- hydroxylated monoclinic HfO$_2$($\bar{1}$11) surface with 2.3 terminal and 2.3 bridging OH groups per nm², reaction C4H9S* → C4H8 + S* + H* at a full inhibitor layer of butanethiol (bound by BuSH + OH* → C4H9S* + H2O; 3.8 per nm²), 1.31 nm² cell: ωB97M-V//r2SCAN+rVV10 (remark: r2SCAN+rVV10 missed its lab check on layers' densities and losses) E$_a$ 3.08 eV, energy of reaction to the adsorbed products 1.98 eV, reaction energy including product desorption 2.77 eV, desorption energy of the gaseous by-product 0.78 eV
- bare TiN(100), reaction Y(MeCp)3 → C18H20Y* + H* (by C-H scission, with the H going to the surface's N; Y(MeCp)3 = tris(methylcyclopentadienyl)yttrium), 1.16 nm² cell: RPBE//r2SCAN+rVV10 (remark: r2SCAN+rVV10 missed its lab check on barriers) energy barrier with respect to the adsorbed state 1.36 eV, E$_{TS}$ − E(separated reactants) 1.89 eV